## Be2CoFe (space group No. 123)
DFT (r2SCAN) results
mass density: 6.11 g cm⁻³
formation energy ΔEcp relative to the most competing phases: 59 meV atom⁻¹
cohesion energy: 4.41 eV/atom
N(EF): 0.53 per eV per atom

## V4O13P2 (space group No. 1)
r2SCAN+U results
mass density: 3.91 g cm⁻³
formation energy ΔEcp relative to the most competing phases: -4 meV atom⁻¹

## Zn3RhCa (space group No. 129)
DFT (r2SCAN) results
mass density: 5.92 g cm⁻³
formation energy ΔEcp relative to the most competing phases: 70 meV atom⁻¹
cohesion energy: 2.76 eV/atom
N(EF): 0.49 per eV per atom

## AgZr2Mg (space group No. 123)
DFT (r2SCAN) results
mass density: 6.30 g cm⁻³
formation energy ΔEcp relative to the most competing phases: 139 meV atom⁻¹
cohesion energy: 3.96 eV/atom
N(EF): 0.73 per eV per atom

## AuCu3-type In3Sc
DFT (r2SCAN) results
mass density: 7.14 g cm⁻³
cohesion energy: 3.20 eV/atom
N(EF): 0.518 per eV per atom

## Mg(BF4)F (space group C2/c)
r2SCAN+rVV10 results
mass density: 2.75 g cm⁻³
formation energy ΔEcp relative to the most competing phases: 17 meV atom⁻¹
cohesion energy: 5.21 eV/atom

## calcium metasilicate-walstromite
r2SCAN+rVV10 results
mass density: 3.12 g cm⁻³
formation energy ΔEcp relative to the most competing phases: 8 meV atom⁻¹
cohesion energy: 6.43 eV/atom
observed: density = 2.905 g/cm³ (wollastonite, triclinic)

## rubidium aluminum sulfate (space group No. 147)
DFT (r2SCAN) results
mass density: 3.10 g cm⁻³
formation energy ΔEcp relative to the most competing phases: -40 meV atom⁻¹
cohesion energy: 4.81 eV/atom

## Ba2Cu3O5 (space group Cmmm)
DFT (r2SCAN) results
mass density: 6.06 g cm⁻³
formation energy ΔEcp relative to the most competing phases: 29 meV atom⁻¹
cohesion energy: 4.61 eV/atom

## Nb4O5 (space group Cmmm)
DFT (r2SCAN) results
mass density: 6.76 g cm⁻³
formation energy ΔEcp relative to the most competing phases: 32 meV atom⁻¹
cohesion energy: 6.83 eV/atom
N(EF): 0.24 per eV per atom

## Nb2YO5N (space group No. 1)
DFT (r2SCAN) results
mass density: 5.55 g cm⁻³
formation energy ΔEcp relative to the most competing phases: 59 meV atom⁻¹
cohesion energy: 6.91 eV/atom

## Co5Ti3 (space group No. 229)
DFT (r2SCAN) results
mass density: 7.22 g cm⁻³
formation energy ΔEcp relative to the most competing phases: 64 meV atom⁻¹
cohesion energy: 4.95 eV/atom
N(EF): 0.65 per eV per atom

## Sr2BaSb2O8 (space group No. 166)
DFT (r2SCAN) results
mass density: 5.39 g cm⁻³
formation energy ΔEcp relative to the most competing phases: 137 meV atom⁻¹
cohesion energy: 4.89 eV/atom

## Ni4MgNdH7 (space group No. 216)
DFT (r2SCAN) results
mass density: 6.16 g cm⁻³
formation energy ΔEcp relative to the most competing phases: 101 meV atom⁻¹
N(EF): 0.31 per eV per atom

## magnesium gallium selenide (space group No. 82)
DFT (r2SCAN) results
mass density: 4.44 g cm⁻³
formation energy ΔEcp relative to the most competing phases: -15 meV atom⁻¹
cohesion energy: 3.44 eV/atom

## Be2SrN2 (space group No. 140)
DFT (r2SCAN) results
mass density: 3.75 g cm⁻³
formation energy ΔEcp relative to the most competing phases: -122 meV atom⁻¹
cohesion energy: 5.02 eV/atom

## cryolite-type ScNa3Cl6
DFT (r2SCAN) results
mass density: 2.31 g cm⁻³
formation energy ΔEcp relative to the most competing phases: -2 meV atom⁻¹
cohesion energy: 3.75 eV/atom

## RuNdSr2O6 (space group No. 14)
DFT (r2SCAN) results
mass density: 5.96 g cm⁻³
formation energy ΔEcp relative to the most competing phases: 14 meV atom⁻¹

## WVHf (space group No. 74)
DFT (r2SCAN) results
mass density: 13.38 g cm⁻³
formation energy ΔEcp relative to the most competing phases: 1 meV atom⁻¹
cohesion energy: 6.44 eV/atom
N(EF): 1.33 per eV per atom

## calcium orthogermanate (space group No. 164)
DFT (r2SCAN) results
mass density: 3.52 g cm⁻³
formation energy ΔEcp relative to the most competing phases: 80 meV atom⁻¹
cohesion energy: 5.50 eV/atom
observed: Ca2GeO4 (α): density = 3.62 g/cm³

## MnMg3Te4 (space group No. 31)
DFT (r2SCAN) results
mass density: 3.97 g cm⁻³
formation energy ΔEcp relative to the most competing phases: 11 meV atom⁻¹
cohesion energy: 3.12 eV/atom

## HfSi2O6 (space group No. 15)
DFT (r2SCAN) results
mass density: 4.82 g cm⁻³
formation energy ΔEcp relative to the most competing phases: 50 meV atom⁻¹
cohesion energy: 6.90 eV/atom

## ZnTi2B2 (space group No. 65)
DFT (r2SCAN) results
mass density: 5.45 g cm⁻³
formation energy ΔEcp relative to the most competing phases: 8 meV atom⁻¹
cohesion energy: 5.42 eV/atom
N(EF): 0.28 per eV per atom

## RhSn4 (space group I41/acd)
DFT (r2SCAN) results
mass density: 8.26 g cm⁻³
formation energy ΔEcp relative to the most competing phases: 39 meV atom⁻¹
cohesion energy: 3.90 eV/atom
N(EF): 0.35 per eV per atom